Calculated properties

* 211 MAX phase Ta2AlC, -2.4% biaxial strain in the (10-10) plane: HSE06 V/N 14 Å³/atom